First-principles data

Task: estimate the HSE06 result for Ca2ZnN2 (I4/mmm) (temperature: 300).
Answer: lattice thermal conductivity along c at 300 K by the Boltzmann equation in HSE06 13.84 W/(m K)